Simulation summary

crystal; symmetry; system; method; remark; result
GaZr2(PO4)3; R-3c, rhombohedral; hole transport; r2SCAN + SOC; The holes are so heavy that they may hop rather than move in bands, which the calculation assumes; "600 K Seebeck coefficient when doped to 1e+18 carriers per cubic centimeter 758 μV/K; 600 K Seebeck coefficient when doped to 1e+19 carriers per cubic centimeter 560 μV/K; 600 K Seebeck coefficient when doped to 1e+20 carriers per cubic centimeter 361 μV/K; 600 K Seebeck coefficient when doped to 1e+21 carriers per cubic centimeter 156 μV/K"
AgGa(SO4)2; C2/m; holes; HSE06 + SOC; The holes are so heavy that they may hop rather than move in bands, which the calculation assumes; "600 K Seebeck coefficient when doped to 1e+18 carriers per cubic centimeter 806 μV/K; 600 K Seebeck coefficient when doped to 1e+19 carriers per cubic centimeter 608 μV/K; 600 K Seebeck coefficient when doped to 1e+20 carriers per cubic centimeter 409 μV/K; 600 K Seebeck coefficient when doped to 1e+21 carriers per cubic centimeter 208 μV/K"
RbCd(CO3)F; P-6m2, hexagonal; electron carriers; HSE06 + SOC; -; "600 K Seebeck coefficient when doped to 1e+18 carriers per cubic centimeter -477 μV/K; 600 K Seebeck coefficient when doped to 1e+19 carriers per cubic centimeter -282 μV/K; 600 K Seebeck coefficient when doped to 1e+20 carriers per cubic centimeter -112 μV/K"
ilmenite-type CuVO3; R-3, rhombohedral; hole transport; r2SCAN + SOC; The undoped crystal's own electrons and holes change the coefficient by 10 μV/K or more up to 10¹⁹ per cm³ at 600 K and up to 10²⁰ at 900 K, and the second set's often at heavier doping and lower temperature too. Those values, of which some even have their sign reversed, hang on the gap, and on giving electrons and holes the same relaxation time. r2SCAN usually makes a gap too narrow. HSE06 gives these bands a gap of 1.43 eV; "600 K Seebeck coefficient when doped to 1e+18 carriers per cubic centimeter -64 μV/K; 600 K Seebeck coefficient when doped to 1e+19 carriers per cubic centimeter 477 μV/K; 600 K Seebeck coefficient when doped to 1e+20 carriers per cubic centimeter 477 μV/K; 600 K Seebeck coefficient when doped to 1e+21 carriers per cubic centimeter 281 μV/K"
Cu2MoSe4; I-42m; electrons; r2SCAN + SOC; The undoped crystal's own electrons and holes change the coefficient by 10 μV/K or more up to 10¹⁹ per cm³ at 900 K, and the second set's often at heavier doping and lower temperature too. Those values hang on the gap, and on giving electrons and holes the same relaxation time. r2SCAN usually makes a gap too narrow. HSE06 gives these bands a gap of 1.51 eV; "600 K Seebeck coefficient when doped to 1e+18 carriers per cubic centimeter -736 μV/K; 600 K Seebeck coefficient when doped to 1e+19 carriers per cubic centimeter -539 μV/K; 600 K Seebeck coefficient when doped to 1e+20 carriers per cubic centimeter -343 μV/K; 600 K Seebeck coefficient when doped to 1e+21 carriers per cubic centimeter -163 μV/K"
KCaCl3; Pm-3m, cubic; hole transport; r2SCAN + SOC; -; "600 K Seebeck coefficient when doped to 1e+18 carriers per cubic centimeter 801 μV/K; 600 K Seebeck coefficient when doped to 1e+19 carriers per cubic centimeter 603 μV/K; 600 K Seebeck coefficient when doped to 1e+20 carriers per cubic centimeter 404 μV/K; 600 K Seebeck coefficient when doped to 1e+21 carriers per cubic centimeter 208 μV/K"
Sr4Al6O12(SO4); I-43m, cubic; hole transport; HSE06 + SOC; -; "600 K Seebeck coefficient when doped to 1e+18 carriers per cubic centimeter 666 μV/K; 600 K Seebeck coefficient when doped to 1e+19 carriers per cubic centimeter 468 μV/K; 600 K Seebeck coefficient when doped to 1e+20 carriers per cubic centimeter 274 μV/K; 600 K Seebeck coefficient when doped to 1e+21 carriers per cubic centimeter 99 μV/K"
K3MoO3(PO4); C2/m, monoclinic; hole transport; r2SCAN + SOC; The holes are so heavy that they may hop rather than move in bands, which the calculation assumes; "600 K Seebeck coefficient when doped to 1e+18 carriers per cubic centimeter 757 μV/K; 600 K Seebeck coefficient when doped to 1e+19 carriers per cubic centimeter 558 μV/K; 600 K Seebeck coefficient when doped to 1e+20 carriers per cubic centimeter 359 μV/K; 600 K Seebeck coefficient when doped to 1e+21 carriers per cubic centimeter 152 μV/K"